[r2SCAN+rVV10] KBi2Cl7 (P-1): mean net atomic charge of K from Bader analysis = 0.89 e, mean net atomic charge of Bi from Bader analysis = 1.76 e, mean net atomic charge of Cl from Bader analysis = -0.63 e
[r2SCAN+rVV10] LiBaAuS2 (P2/c): mean net atomic charge of Li from Bader analysis = 0.90 e, mean net atomic charge of Ba from Bader analysis = 1.48 e, mean net atomic charge of Au from Bader analysis = -0.12 e, mean net atomic charge of S from Bader analysis = -1.13 e